Calculated properties

Calculations on an intermediate species in the vapor-phase ligand exchange of CuI with Al(CH3)2Cl producing CuCl and Al(CH3)2I (spin singlet, original and newly formed bonds coexisting) with ωB97X-D3(BJ) yield an interatomic distance R(Cu-I) for the bond cleaved during the reaction of 2.43 Å, a Mayer bond order for the copper–iodine bond that undergoes cleavage in the reaction of 0.81, an interatomic distance R(Al-Cl) for the bond cleaved during the reaction of 2.33 Å, a Mayer bond order for the aluminum–chlorine bond that undergoes cleavage in the reaction of 0.58, a d(Cu–Cl) for the bond formed by the reaction of 2.20 Å and a Cu-Cl Mayer bond order (bond formed by the reaction) of 0.63.